Computed values

Calculations on Hf3 In1 Sc5 (space group Imm2, #44) with rev-vdW-DF2 (remark: doubtful: it includes the strain energy of another functional's geometry) yield an excess enthalpy over a mechanical mixture of I4/mmm Sc$_{8}$In and I4/mmm Hf$_{8}$In of 20.07 meV/atom.